Computed values

[DFT-r2SCAN] Ca5Ge3O [Fmmm], Si at the Ge position (8-fold site), site fraction 1/12: energy of substitution = 0.55 eV
[DFT-HSE06] CsRbTlBi [Imm2], (010) surface, 9.4 Å film: calculated smallest valence-to-conduction band gap at the same k-point = 0.573 eV
[DFT-PBEsol] AgLa2Sn2(100) surface [P4/mbm], 11.4 Å slab: density of states within about 0.2 eV of the Fermi energy = 0.834 states/eV per atom
[DFT-PBEsol] AuSbSnTe3 [P21/m], Br at the Te position (next to 3 Au, 1 Sb and 2 Sn), site fraction 1/12: lattice constant a = 8.472 angstrom, lattice parameter b = 4.260 angstrom, unit-cell parameter c = 9.673 angstrom, average distance from the impurity site to the 6 nearest atoms = 3.446 angstrom, ΔV_atom/V_atom = -0.395 %